DFT results

Formula; Case; Functional; Remark; Segregation energy from a substitutional site in bulk Cu (negative if bound) (most stable site) [eV]
Ga-doped Σ17(410)[001] symmetric tilt grain boundary in fcc Cu; one solute atom per 0.79 nm²; PBEsol; the same calculation in r2SCAN missed its lab check; -0.18